Calculated properties

amorphous Ga-Zn oxide (Ga:Zn = 1:1), Ga atom (bonded to 4 O; 3.37 Å from the defect) at interstitial H (charge -1; as H on metal; nearest metals Zn at 1.7 Å, Zn at 1.7 Å, Zn at 3.2 Å, Ga at 3.3 Å and Ga at 3.3 Å) / r2SCAN meta-GGA (remark: not checked against measurements; a learned potential made the glass; usually not the lowest form at this charge; without the cell's charged background, about 0.2 eV higher per unit of positive charge; with the core hole its sign may differ) / initial-state gallium 1s core-electron binding energy minus its mean value in the film without defects: -0.17 eV / Ga 1s binding energy shift in the initial-state approximation, relative to the same atom without the defect: -0.17 eV
amorphous ternary oxide containing indium and gallium in a mole ratio of 1 to 2, Ga atom (bonded to 5 O; 2.34 Å from the defect) at interstitial H (charge +1; as a hydroxyl; nearest metals Ga at 2.3 Å, Ga at 2.4 Å, In at 2.5 Å, Ga at 3.0 Å and In at 3.0 Å) / r2SCAN meta-GGA (remark: not checked against measurements; a learned potential made the glass; without the cell's charged background, about 0.2 eV higher per unit of positive charge; with the core hole its sign may differ) / initial-state gallium 1s core-electron binding energy minus its mean value in the film without defects: -0.09 eV / Ga 1s binding energy shift in the initial-state approximation, relative to the same atom without the defect: 0.23 eV
amorphous phase of In-Ga-Zn-O with 2:3:1 cation stoichiometry, Ga atom (bonded to 4 O; 3.66 Å from the defect) at interstitial H (charge -1; as H on metal; nearest metals Ga at 1.5 Å, Ga at 2.5 Å, Ga at 2.7 Å, In at 2.9 Å and In at 3.2 Å) / r2SCAN meta-GGA (remark: not checked against measurements; a learned potential made the glass; usually not the lowest form at this charge; without the cell's charged background, about 0.2 eV higher per unit of positive charge; with the core hole its sign may differ) / initial-state gallium 1s core-electron binding energy minus its mean value in the film without defects: -0.29 eV / Ga 1s binding energy shift in the initial-state approximation, relative to the same atom without the defect: -0.15 eV
amorphous In-Ga oxide (In:Ga = 1:5), Ga atom (bonded to 4 O; 3.15 Å from the defect) at an O vacancy with two H 3.9 and 4.1 Å away (charge 0; as two H on metals; the missing O was bonded to 3 Ga; the metals nearest to the vacant site are Ga at 2.1 Å, Ga at 2.1 Å, Ga at 2.8 Å, Ga at 2.9 Å and Ga at 2.9 Å) / r2SCAN meta-GGA (remark: not checked against measurements; a learned potential made the glass; includes a lasting rearrangement of the glass; with the core hole its sign may differ) / initial-state gallium 1s core-electron binding energy minus its mean value in the film without defects: 0.09 eV / Ga 1s binding energy shift in the initial-state approximation, relative to the same atom without the defect: 0.06 eV